According to GGA-PBE, the (110) surface of Zn3SO2 (Cmc21) (5.2 Å film) has a computed direct band gap of 1.998 eV.